First-principles data

In-Ga-O in the amorphous phase (In:Ga at. ratio 1:5), Ga atom (neighbours O at 1.86, 1.90, 1.91 and 1.97 Å; nearest metal Ga at 2.79 Å; 1.82 Å from the defect) at an O vacancy with one H 3.0 Å away (charge 0; as H on metal; the missing O was bonded to 3 Ga; the metals nearest to the vacant site are Ga at 1.6 Å, Ga at 1.8 Å, Ga at 2.2 Å, Ga at 3.5 Å and Ga at 3.5 Å) by DFT-r2SCAN (remark: not checked against measurements; a learned potential made the glass; this method's Ga and In couplings were 30 to 70% too small in two measured radicals; the isotropic part lacks core polarization; this form is never the stable one in HSE06) => isotropic ⁶⁹Ga hyperfine coupling 396 MHz, principal ⁶⁹Ga hyperfine value (smallest in size) 371 MHz, principal ⁶⁹Ga hyperfine value (middle in size) 376 MHz, principal ⁶⁹Ga hyperfine value (largest in size) 440 MHz